| Formula | Symmetry | Case | Functional | Shortest distance from Cu to the nearest Cu [Å] | Shortest distance from Cu to the nearest Sc [Å] | Shortest distance from Cu to the nearest Al [Å] | Shortest distance from Sc to the nearest Sc [Å] | Shortest distance from Sc to the nearest Al [Å] | Shortest distance from Al to the nearest Al [Å] |
|---|---|---|---|---|---|---|---|---|---|
| Al3Sc | Pm-3m | random distribution of Cu on the Al sublattice, 4% of Al sites, equivalent to 2.9 per 100 total lattice sites | PBEsol | 2.90 | 2.87 | 2.72 | 4.00 | 2.80 | 2.76 |